1. adsorbed aluminum cluster of 5 atoms on single-layer MoS2, adsorbed without reacting with the surface: rev-vdW-DF2 (remark: the same calculation in r2SCAN+rVV10 missed its lab check; a larger cell may hold a lower, longer shape) energy of the heaped or upright form less the flat-lying form 0.05 eV
2. Cu_3/(2×1)-O/W(110) (θ_O = 0.5 ML, O at 3-fold hollow sites), adsorbed without reacting with the surface: DFT-PBEsol (remark: the same calculation in r2SCAN+rVV10 missed its lab check) energy of the heaped or upright form less the flat-lying form 0.99 eV
3. Rh_5 cluster on the clean AlN(10-10) surface, adsorbed without reacting with the surface: r2SCAN+rVV10 (remark: this method missed its lab check; a larger cell may hold a lower, longer shape) energy of the heaped or upright form less the flat-lying form 0.18 eV
4. Mn_6 cluster on the clean GaN(10-10) surface, adsorbed without reacting with the surface: rev-vdW-DF2 (remark: the same calculation in r2SCAN+rVV10 missed its lab check; a larger cell may hold a lower, longer shape; the flat form isn't level) energy of the heaped or upright form less the flat-lying form 0.38 eV
5. Pd_3 on NH-terminated TiN(111), NH filling every site of the next N layer, adsorbed without reacting with the surface: r2SCAN+rVV10 (remark: this method missed its lab check; a lower flat form between the capping groups may have been missed; an idealized termination) energy of the heaped or upright form less the flat-lying form -0.23 eV
6. magnesium cluster (n = 5) on a bare TaN(100) substrate in the distorted cubic phase, adsorbed without reacting with the surface: r2SCAN+rVV10 (remark: this method missed its lab check; a larger cell may hold a lower, longer shape; the slab's magnetism may be an artefact; a soft, vacancy-free slab, unlike the real crystal) energy of the heaped or upright form less the flat-lying form 0.70 eV
7. Rh6 cluster on Ir(111), adsorbed without reacting with the surface: RPBE (remark: the same calculation in r2SCAN+rVV10 missed its lab check; a larger cell may hold a lower, longer shape) energy of the heaped or upright form less the flat-lying form 1.11 eV
8. Cu_6 cluster supported on bare rutile TiO2(110), adsorbed without reacting with the surface: DFT-PBEsol (remark: the same calculation in r2SCAN+rVV10 missed its lab check; depends on the slab's thickness) energy of the heaped or upright form less the flat-lying form -0.03 eV
9. Nb5 cluster on Cu(111), adsorbed without reacting with the surface: r2SCAN+rVV10 (remark: this method missed its lab check) energy of the heaped or upright form less the flat-lying form 0.43 eV
10. Al4 cluster on Co(0001), adsorbed without reacting with the surface: RPBE (remark: the same calculation in r2SCAN+rVV10 missed its lab check; a larger cell may hold a lower, longer shape) energy of the heaped or upright form less the flat-lying form 0.85 eV
11. m-HfO2(-111)-supported In_3 cluster (bare support), adsorbed without reacting with the surface: r2SCAN+rVV10 (remark: this method missed its lab check; the heaped form may be barely stable, or a saddle) energy of the heaped or upright form less the flat-lying form 0.69 eV
12. Ta4 cluster on Al(111), adsorbed without reacting with the surface: r2SCAN+rVV10 in VASP (remark: this method missed its lab check; rests on an intact structure that is metastable against reacting with the surface) energy of the heaped or upright form less the flat-lying form 0.91 eV